First-principles data

When a Zn atom (bonded to 4 O; 3.06 Å from the defect) at interstitial H (charge -1; as H on metal; nearest metals Zn at 1.6 Å, Zn at 2.6 Å, Ga at 2.7 Å, Zn at 3.1 Å and In at 3.1 Å) in reduced-density amorphous InGaZnO$_{4}$ (ρ = 5.24 g cm⁻³) is calculated with LAK on r2SCAN geometries (remark: such values missed their lab check; a learned potential made the glass; usually not the lowest form at this charge), the ⁶⁷Zn quadrupolar coupling constant C_Q is -24.5 MHz.